Computed values

At the MACE-MPA-0 (machine-learned potential) level, PbReF6 in R-3 shows a lowest zone-centre optic mode frequency (negative when imaginary) of 43.58 1/cm.
At the PET-OMat-S (machine-learned potential) level, Os2O5 in C2/m (remark: without LO-TO splitting) shows an ω_max(Γ) of 848 1/cm.
At the r2SCAN meta-GGA level, SiN2 in Pa-3 (+2% uniaxial strain along [111]) shows an atomic volume of 7.4 Å³ per atom.
At the PET-MAD-S 1.6 (machine-learned potential) level, RbLa2TlSe4 in P-6m2 shows a ΔHf of -1.89 eV/atom.